First-principles data

Fe in contact with diamond (110) | r2SCAN with HSE06 band edges (remark: this method failed its lab check) | ΦBn: 4.18 eV | ΦBp: 1.12 eV; vs measured: Fe on C (diamond): Schottky barrier for holes = 0.54 eV ((001) face, hydrogen-terminated surface, I-V)
Tm (0001) covered by RuAl (110) | r2SCAN+rVV10 | ideal work of separation: 4.02 J m⁻² | shortest interatomic distance across the interface: 2.69 Å | contact potential: 1.43 eV